First-principles data

With r2SCAN, we obtain for the Ca-Y-Sc-Co compound CaY2ScCo in P4/mmm, #123 a (ρλ)_max (worst transport axis) of 29.3 ×10⁻¹⁶ Ω m². Calculations on the Ba-Pt-Ga compound Ba3PtGa2 in C2/c, #15 with r2SCAN yield a (ρλ)_max (worst transport axis) of 94.4 ×10⁻¹⁶ Ω m². With r2SCAN, we obtain for PtAu5Zn6 in Immm a (ρλ)_max (worst transport axis) of 10.4 ×10⁻¹⁶ Ω m². Calculations on NbW3Mo2 in Imma with r2SCAN yield a (ρλ)_max (worst transport axis) of 9.35 ×10⁻¹⁶ Ω m².